Simulation summary

Calculations on Co1 Fe3 Mn1 Pd1 (space group P3m1) with PET-OMat-S (machine-learned potential) yield a formation energy of 0.07 eV/atom.

Measurements on UO3 (phase not stated) find a formation enthalpy of -294 kcal/mol (298 K). With SevenNet-0 (machine-learned potential), we obtain for UO3 (space group P212121) a formation energy of -3.07 eV/atom.